{"compound": "low-cristobalite SiO2(101) (single-silanol coverage: 4.9 nm⁻²)", "system": "band of the C-H stretch of CH2 bonded to C and N (mixed with the antisymmetric C-H stretch of CH2 bonded to two C; the highest in wavenumber of 3 such; one mode per cell) at the reacting site after the step O-H* + SiMe3(NC4H8) → O-SiMe2(NC4H8)* + CH4, slab model with a cell area of 1.6 nm²", "method": "rev-vdW-DF2", "remark": "the product may have lower forms", "mean bond length ⟨r⟩ of the stretching bonds [Å]": 1.099}